{"formula": "monoclinic Pb3SeSI2", "sg": "P2/m", "case": "2/2 SL", "xc": "DFT-r2SCAN", "mean S–neighbor distance (5 nearest neighbors) [Å]": 2.934, "mean Se–neighbor distance (5 nearest neighbors) [Å]": 3.012}